Calculated properties

DD-RSH-CAM run on LiSrCuF6 (space group P312, #149) (remark: doubtful) finished: computed largest spacing between adjacent energy levels near the Fermi level = 9.520 eV
r2SCAN run on CaHfO3 (space group R-3), (0001) surface, 10.1 Å film finished: ionisation energy = 4.33 eV
PBEsol run on Zr4TiZn (space group P4/mmm, #123), (101)-oriented surface, slab thickness = 9.0 Å finished: E_surf = 1.96 J m⁻²
HISS run on Rh5Cu (space group C2/m, #12), (010)-oriented surface, slab thickness = 3.8 Å finished: electron work function = 5.07 eV
optB88-vdW run on Au3SnBi3, (10-11) slab, roughly 14 angstroms thick, using the ordered phase's crystallographic axes, outermost bismuth atoms replaced by lead finished: DOS near EF (about ±0.2 eV) = 0.412 states/eV per atom
r2SCAN run on W3SeO12 (space group C2, #5) finished: average electron effective mass = 0.70 m₀
r2SCAN run on Y6GaTe5 (space group C2/m, #12) finished: unit cell dimension a = 7.530 Å, unit-cell edge length b = 13.04 Å, c-axis length = 7.525 Å
BEEF-vdW run on La4Sn3 (space group I-43d, #220), Sb on the Sn site, 1 out of 12 finished: DOS near EF (about ±0.4 eV) = 0.787 states/eV per atom
HSE06 run on Sc5Cu2 (space group C2/c, #15), neutral interstitial He, in the scandium-rich limit, using a cell of 28 atoms (remark: doubtful: it includes the strain energy of another functional's geometry) finished: formation enthalpy = 1.73 eV
SevenNet-0 (machine-learned potential) run on CdHgZn8Se6Te4 (space group C2) finished: isotropic aggregate VS = 1.690 km s⁻¹, Debye temperature ΘD from the average sound velocity = 188.2 K
PBEsol run on Zn6SnO8 (space group Fm-3m) (remark: doubtful) finished: mean electronic dielectric constant ε∞ = 4.970, direction-averaged n(0) = 2.229
HSEsol run on LaAuO3 (space group P21/m, #11), (100)-oriented surface, slab thickness = 3.8 Å finished: conduction band minimum below the vacuum level = 1.81 eV